First-principles data

Crystal  Space group  System  Theory  Result
CuRh$_{8}$  I4/mmm  +4.5% shear strain between [001] and [100]  DFT-LDA  D(E) averaged from about 0.2 eV below to about 0.2 eV above E$_{F}$ 1.686 states/eV per atom
TaCr8  I4/mmm  +3.38% shear strain between [100] and [001]  DFT-LDA  D(E) averaged from about 0.2 eV below to about 0.2 eV above E$_{F}$ 0.643 states/eV per atom
Ga$_{3}$Hf$_{2}$  Cmcm  +1.5% uniaxial strain along [010], other dimensions held  DFT (PBEsol)  D(E) averaged from about 0.2 eV below to about 0.2 eV above E$_{F}$ 0.347 states/eV per atom; σ (uniaxial, tension positive) 3.374 GPa
Y2PdPb  P21/m  on the lattice of Y2PdGe  DFT (PBEsol)  D(E) averaged from about 0.2 eV below to about 0.2 eV above E$_{F}$ 0.408 states/eV per atom
Nb3Sb  Pm-3n  -  r2SCAN meta-GGA  D(E) averaged from about 0.2 eV below to about 0.2 eV above E$_{F}$ 0.496 states/eV per atom
B2 NiTi  Pm-3m  at 4 GPa  HSE06 hybrid DFT  D(E) averaged from about 0.2 eV below to about 0.2 eV above E$_{F}$ 0.695 states/eV per atom; mean magnitude of the group velocity on the Fermi surface 5.795 10⁵ m/s
Sn$_{2}$Li$_{2}$La$_{3}$  Immm  +2.4% biaxial strain in the (001) plane  r2SCAN meta-GGA  D(E) averaged from about 0.2 eV below to about 0.2 eV above E$_{F}$ 0.870 states/eV per atom; strain energy per atom 7.712 meV per atom; average of the two in-plane principal stresses (tension taken as positive) 1.868 GPa
Ta4Mo3Ir  Pmmm  -  DFT-LDA  D(E) averaged from about 0.2 eV below to about 0.2 eV above E$_{F}$ 0.561 states/eV per atom
Ag$_{2}$CaGeS$_{4}$  I-42m  -1% uniaxial strain along [001]  DFT (PBEsol)  D(E) averaged from about 0.2 eV below to about 0.2 eV above E$_{F}$ 0.016 states/eV per atom; strain energy per atom 0.365 meV per atom; σ (uniaxial, tension positive) -0.500 GPa
TiGe$_{2}$  P6$_{2}$22  -  r2SCAN meta-GGA  D(E) averaged from about 0.2 eV below to about 0.2 eV above E$_{F}$ 0.431 states/eV per atom
Hf$_{3}$MgC  Pm-3m  -  MS-PBEl  D(E) averaged from about 0.2 eV below to about 0.2 eV above E$_{F}$ 0.421 states/eV per atom
GaMnCu$_{2}$  Fm-3m  -  r²SCAN+SOC  D(E) averaged from about 0.2 eV below to about 0.2 eV above E$_{F}$ 0.294 states/eV per atom; largest on-site spin moment 3.842 Bohr magnetons; largest orbital moment magnitude on any atom 0.004 Bohr magnetons
Bi$_{2}$AsS  R-3m  -  SCAN  D(E) averaged from about 0.2 eV below to about 0.2 eV above E$_{F}$ 0.501 states/eV per atom; mean magnitude of the group velocity on the Fermi surface 8.770 10⁵ m/s
CoKCs$_{2}$F$_{6}$  Fm-3m  -  LDA+U  D(E) averaged from about 0.2 eV below to about 0.2 eV above E$_{F}$ 0.827 states/eV per atom; spin polarization near E$_{F}$ -100 %; largest on-site spin moment 3.194 Bohr magnetons
Y$_{2}$SiSe  R-3m  -  HSE06 hybrid DFT  D(E) averaged from about 0.2 eV below to about 0.2 eV above E$_{F}$ 0.133 states/eV per atom; Voigt–Reuss–Hill shear modulus 45.91 GPa; Hill Young's modulus E$_{H}$ 112.6 GPa; c$_{11}$ 123.2 GPa; c$_{12}$ 37.40 GPa; c$_{13}$ 43.67 GPa
Cu$_{4}$KS$_{3}$  P4/mmm  -2% biaxial strain in the (001) plane  MS-PBEl  D(E) averaged from about 0.2 eV below to about 0.2 eV above E$_{F}$ 0.445 states/eV per atom